Calculated properties

* a-GaZnO (Ga:Zn = 5:1), O atom (bonded to 2 Ga and 1 Zn; 2.23 Å from the defect) at interstitial H (charge -1; as a hydroxyl; nearest metals Ga at 2.4 Å, Ga at 2.6 Å, Ga at 2.7 Å, Zn at 3.0 Å and Ga at 3.2 Å): HSE06 on r2SCAN geometries (remark: such values missed their lab check; a learned potential made the glass; metals trap two of the electrons) NQCC C_Q for ¹⁷O 4.66 MHz